Calculations on BeP2 (space group P2_1/c) (under biaxial strain of +1% in the (010) plane) with PBEsol yield a cell volume per atom of 16.2 Å³/atom.